{"compound": "tin silicide SnSi₁₁", "space_group": "#21", "system": "neutral missing Sn atom, Si-rich limit, 48-atom supercell", "method": "PBEsol", "formation energy [eV]": 3.59}
{"compound": "calcium lanthanum selenide Ca₂LaSe₃", "space_group": "#164", "system": "neutral La on the Ca site, 24-atom cell, chemical potentials of the pure elements", "method": "SOGGA", "remark": "doubtful: it includes the strain energy of another functional's geometry", "formation energy [eV]": -0.09}
{"compound": "Ti₄AuC₂As", "space_group": "#187", "system": "neutral As on the Au site, 32-atom cell, chemical potentials of the pure elements", "method": "LDA", "remark": "doubtful: it includes the strain energy of another functional's geometry", "formation energy [eV]": -0.79}
{"compound": "Ta3NbP4", "space_group": "Imm2", "system": "neutral P vacancy (next to 2 Nb and 4 Ta), 32-atom cell, from the pure elements", "method": "PBEsol", "formation energy [eV]": 4.48}
{"compound": "ZrVAt6", "space_group": "P-31m", "system": "neutral Zr interstitial, 24-atom cell, from the pure elements", "method": "HSE06+D3(BJ)", "remark": "doubtful: it includes the strain energy of another functional's geometry", "formation energy [eV]": 0.66}
{"compound": "La2RhAl4Ge2", "space_group": "C2/m", "system": "neutral Ge vacancy, 36-atom cell, from the pure elements", "method": "MACE-MPA-0 (machine-learned potential)", "formation energy [eV]": 2.29}
{"compound": "LaAgOSe", "space_group": "#129", "system": "neutral He interstitial, 32-atom cell, chemical potentials of the pure elements", "method": "r2SCAN+D3(BJ)", "formation energy [eV]": 1.02}
{"compound": "intermetallic Fe₂GaAl", "space_group": "#225", "system": "neutral Al on the Ga site, 32-atom cell, chemical potentials of the pure elements", "method": "MACE-MPA-0 (machine-learned potential)", "formation energy [eV]": -0.59}